Computed values

When Pb2FeNbO6 (P4/mmm, #123) is calculated with DFT-PBE (remark: doubtful), the ΔE_f is -1.84 eV/atom. When VS2 (Pnnm, #58) is calculated with DFT-r2SCAN (remark: doubtful: it includes the strain energy of another functional's geometry), the ΔE_f is -0.96 eV/atom.